Computed values

hybrid DFT (HSE06) predicts that a Hf_Si center in beta-silicon nitride (net spin 0 μB at charge 0 and 1 μB at charge -1) (remark: such energies were too low in their lab check) has a vertical emission energy if radiative (electron capture at charge 0) of 0.20 eV, a vertical photoionization energy (electron release from charge -1) of 2.13 eV, a vertical emission energy if radiative (hole capture at charge -1) of 3.64 eV and a vertical photoionization energy (hole release from charge 0) of 5.57 eV.
HISS gives Nb on Hf's site next to a vacancy of O in monoclinic HfO2 (P21/c) (on the O site with 4 Hf neighbours at a mean 2.20 Å, net spin 0 μB at charge +1 and 1 μB at charge 0) (remark: the host also self-traps holes; such values missed their lab check) a vertical emission energy if radiative (hole capture at charge 0) of 3.47 eV and a vertical photoionization energy (hole release from charge +1) of 5.23 eV.
DFT (r2SCAN) gives a Nᵢ center in low quartz (silicon dioxide) (net spin 1 μB at charge 0 and 0 μB at charge -1) (remark: such energies were too low in their lab check) a vertical emission energy if radiative (electron capture at charge 0) of 0.62 eV, a vertical photoionization energy (electron release from charge -1) of 4.99 eV, a vertical emission energy if radiative (hole capture at charge -1) of 1.62 eV and a vertical photoionization energy (hole release from charge 0) of 5.99 eV.
DD-r²SCAN gives an Asᵢ center in silicon (net spin 0 μB at charge +1 and 1 μB at charge 0) (remark: such values missed their lab check) a vertical emission energy if radiative (electron capture at charge +1) of 0.52 eV, a vertical photoionization energy (electron release from charge 0) of 1.12 eV and a vertical photoionization energy (hole release from charge +1) of 0.63 eV.